Simulation summary

According to B2GP-PLYP-D3(BJ)//ωB97X-D3(BJ), the gas-phase electron-impact dissociative ionization GaF2I + e⁻ → I⁺ + GaF2 + 2e⁻ (remark: not checked against measurements) has a thermodynamic threshold (T = 0 K) of 13.23 eV.
According to PBE0-D3(BJ)//ωB97X-D3(BJ), the gas-phase dissociative electron attachment e⁻ + CF3CH2 → CH2=CF2 + F⁻ (parent molecule: 2,2,2-trifluoroethyl radical) (remark: not checked against measurements) has a thermodynamic threshold (T = 0 K) of -0.53 eV.
At the HSE level, the O-site F dopant in low-density a-InGaZnO4 (5.24 g/cc) (O site originally coordinated by two Ga (1.81, 1.85 Å) and one Zn (2.01 Å), Fermi level at the CBM, referenced to ½F2 and ½O2) (remark: a learned potential made the glass; not checked against measurements; one site in one model; may include the glass's own relaxation; the ion has left its site, so it's more like an interstitial near a neutral vacancy) shows an E^f (q = -1) of 0.89 eV.
According to r2SCAN ΔSCF on r2SCAN+rVV10 geometries, a surface Ga atom (bonded to F and 3 N; 1.7 Å below the surface's top heavy atom; one of 3 alike) of GaN(0001), with three F for every four top Ga atoms (remark: its lab check passed, but had no case like this; the slab has an unscreened polarization field; its calibration, in a metal, may not carry over) has a Ga 2p3/2 CEBE (vs. vacuum, calibrated to one measured line) of 1124.04 eV.